First-principles data

Calculations on a Pca2_1 HfO2 (001) slab in vacuum (6 cation layers) (polarization along c, 1 F⁻ adsorbed on the positive surface and 1 H⁺ on the negative surface per 26 Å² cell) with LDA on r2SCAN+rVV10 geometries (remark: not checked against measurements; rough, as the bare film leaves this phase) yield an energy change from the bare film (per pair of charges put on the faces, taking up HF, negative if favorable) of -1.580 eV.
With HSE06 on r2SCAN geometries, we obtain for an O atom (bonded to 1 In, 1 Ga and 1 Zn at 1.85 to 1.99 Å) in amorphous In-Ga-Zn-O (In:Ga:Zn = 1:1:4) (melt-quench model no. 3, without defects) (remark: such values missed their lab check; a learned potential made the glass) a quadrupole coupling C_Q of ¹⁷O of 5.55 MHz.
With LAK on r2SCAN geometries, we obtain for an O atom (bonded to 1 In, 1 Ga and 1 Zn at 1.81 to 2.09 Å) in amorphous InGaZnO4 (cooled at 3 K/ps) (defect-free, quenched sample 5) (remark: such values missed their lab check; a learned potential made the glass) a quadrupole coupling C_Q of ¹⁷O of 4.66 MHz.
Calculations on an N atom (in C4H12N, which has no bond to the surface; bonded to 3 H and C; donating 2 H bonds to O) of reacted tBuNH2 (turned into C4H12N (with H from the slab, with no bond to the surface)) on a-SiO2 functionalized with OH at 4.1 groups/nm² (surface coverage 0.69 nm⁻²) with PBEsol ΔSCF on r2SCAN+rVV10 geometries (remark: its lab check passed, but had no case like this; one small patch, and a learned potential made the glass; the surface is metastable, as it has a lower form; other products may be lower) yield a core-level N 1s binding energy (from the vacuum level of the adsorbate-free surface, calibrated to one measured line) of 407.17 eV.
Calculations on the gas-phase reaction WO2Cl → WOCl + O with r2SCAN-D4//PBE0-D3(BJ) (remark: not checked against measurements) yield a reaction enthalpy at 298 K of 701.4 kJ/mol.
Calculations on a surface Ru atom (bonded to 9 Ru, and to 2 C of the adsorbate; 0.2 Å above the adsorbate-free surface's top heavy atom) beside intact adsorbed tricarbonyl(1,3-cyclohexadiene)ruthenium on pristine ruthenium (0001) substrate (surface coverage 0.99 nm⁻²) with PBEsol ΔSCF on r2SCAN+rVV10 geometries (remark: its lab check passed, but had no case like this; at best metastable, as a reacted form is lower) yield a core-level Ru 3d5/2 binding energy (from the Fermi level, calibrated to one measured line) of 279.78 eV and a core-level Ru 3d5/2 binding-energy shift (relative to the substrate's own line) of -0.21 eV.
Calculations on perovskite BaTiO3 with 1 Ti vacancy and 2 O vacancies in 8 formula units (lowest arrangement found, stress-free, space group Cm) with DD-PBE0 on r2SCAN+rVV10 geometries (remark: not checked against measurements) yield a theoretical band gap of 3.72 eV.
With DD-r2SCAN, we obtain for a Bi-vacancy complex (V_Si–Bi_Si) in diamond cubic Si (spin-polarized, total moment 2 μB at charge state +1 and 1 μB at charge state 0) (remark: the spin is unsure; may be a broken-symmetry spin state; such values missed their lab check) a relaxation energy (charge +1, from the geometry of charge 0) of 0.05 eV, a Huang Rhys factor (charge +1, from the geometry of charge 0) of 3.5, an effective phonon energy (charge +1, along the +1/0 configuration coordinate) of 16 meV, a relaxation energy (charge 0, from the geometry of charge +1) of 0.08 eV, a Huang Rhys factor (charge 0, from the geometry of charge +1) of 4.7 and an effective phonon energy (charge 0, along the +1/0 configuration coordinate) of 16 meV.
With rev-vdW-DF2, we obtain for the reaction CH2C(C)CH* → CH2CC* + CH* on Ru/Si-terminated CsCl-type RuSi(110) (remark: not checked against measurements) a reaction energy (each species adsorbed separately) of 0.20 eV.
With LDA on rescaled PBEsol geometries, we obtain for the (132) surface of NiSi2 (fluorite structure, unreconstructed, terrace ending in a whole Si-Ni-Si layer, vicinal to (111), lowest-energy edge termination in PBEsol at midway chemical potentials, whose least coordinated atom is Si with 5 neighbours, stoichiometric) (remark: not checked against measurements) a surface energy of 1.56 J/m².
Calculations on the gas-phase ligand exchange Ru(C2H5)Cp(CO)2 + SiH3N(CH3)2 → Ru(N(CH3)2)Cp(CO)2 + SiH3CH2CH3 with ωB97M-V//ωB97X-D3(BJ) (remark: not checked against measurements; part of the path wasn't followed, so the barrier may be higher) yield a transition-state enthalpy at 298 K (relative to the separated reactants, singlet path) of 245.9 kJ/mol.
Calculations on gaseous ZnCl(OMe2) (name: chloro(dimethyl ether)zinc) with ωB97M-V//ωB97X-D3(BJ) (remark: not checked against measurements) yield an adiabatic ionization energy of 6.26 eV.
Calculations on an O atom (bonded to 1 Ga and 2 Zn at 1.81 to 2.01 Å) in amorphous Ga-Zn oxide (Ga:Zn = 1:5) (defect-free, quenched sample 2) with HSE06 on r2SCAN geometries (remark: such values missed their lab check; a learned potential made the glass) yield a quadrupole coupling C_Q of ¹⁷O of 4.76 MHz.
With transition-state theory with Eckart tunneling on r2SCAN-D4//ωB97X-D3(BJ), we obtain for the gas-phase reaction Si(OCH3)3(CH2CH2CH3) + Si(NH2)4 → Si(NH2)3(NHSi(OCH3)2(CH2CH2CH3)) + CH3OH (second reactant: a molecular model of an amino group; surface modeled: silicon nitride) (remark: not checked against measurements) a log10 of the rate constant in cm³ molecule⁻¹ s⁻¹ (100 °C, high-pressure limit) of -30.5, a log10 of the rate constant in cm³ molecule⁻¹ s⁻¹ (200 °C, high-pressure limit) of -27.6, a log10 of the rate constant in cm³ molecule⁻¹ s⁻¹ (300 °C, high-pressure limit) of -25.7 and a log10 of the rate constant in cm³ molecule⁻¹ s⁻¹ (400 °C, high-pressure limit) of -24.2.
With ωB97M-V/SMD//B3LYP-D4 with 12 explicit outer waters, we obtain for the neutral complex [Ti(CH3O3S)(OH)3(H2O)2] in water (octahedral, singlet, ligand bound by 1 sulfuryl O; ligand, in any protonation state: methanesulfonate) a total intrinsic atomic orbital charge on the outer waters of 0.11 e.
With DFT-PBEsol, we obtain for interstitial F in a stack of orthorhombic Hf0.5Zr0.5O2 between TiN(111) electrodes with 5.6 more O per nm² (depth in electrode 1.6 Å (from interface 1), sheet density 6.3×10¹³ cm⁻²) (remark: one site in one model; the defect moves or rebonds away from this site; not checked against measurements) a formation energy at the electrode's Fermi level (against F2 molecules) of -1.00 eV.